Simulation summary

r2SCAN ΔSCF gives the Nb–N complex (Nb_Mo–N_S) in 2H-moly disulfide (P63/mmc) (2H polytype, at the measured lattice, charge 0, atom: Nb with 1 N at 2.02 Å and 5 S at 2.46 to 2.49 Å, part of the defect) (remark: such values missed their lab check, which had only other elements) a core-level Nb 3d binding-energy shift (relative to Nb on Mo's site at charge -1) of 0.43 eV, an initial-state part of the Nb 3d shift (relative to Nb on Mo's site at charge -1) of 0.46 eV and a final-state (screening) part of the Nb 3d shift (relative to Nb on Mo's site at charge -1) of -0.03 eV.